DFT results

[DFT (r2SCAN)] SrAuSi3 (space group I4mm): electrons per atom (filled shells, Au 5d) = 9.5, band centre from the Fermi level (filled shells, Au 5d) = -6.03 eV, electrons per atom (filled shells, Si 3p) = 3.0, band centre from the Fermi level (filled shells, Si 3p) = -3.92 eV